Calculated properties

When V_O defect in amorphous InGaZnO<sub>4</sub> with a low density of 4.75 g/cm³ (N = 168 atoms, sample 4) is calculated with HISS + transition-state theory with r²SCAN prefactors (remark: a learned potential made the glass; not checked against measurements; corrected for the glass's own relaxation), the activation energy of the defect's diffusivity (charge +2, 100 to 400 °C) is 1.55 eV and the log10 of the diffusivity's Arrhenius prefactor in cm²/s (charge +2, 100 to 400 °C) is -1.5.